First-principles data

At the optB88-vdW//rev-vdW-DF2 level, *NH3 → *NH2 + *H on Ru(0001) predosed with oxygen to 11.8 atoms nm⁻² (cell cross-section 1.02 nm^2) (remark: the same calculation in rev-vdW-DF2 missed its lab check on clean surfaces' barriers; any barrier to entering the layer is left out) shows a transition-state energy relative to the gas-phase reactant of 0.33 eV. According to RPBE//rev-vdW-DF2, the reaction Ir(C2H4)2(acac)* → Ir(C2H4)(acac)* + C2H4* on Ir(111) (acac: acetylacetonate) (remark: it probably has a faster way to split; DFT didn't follow the whole path) has a transition-state energy relative to the gas-phase reactant of 0.87 eV.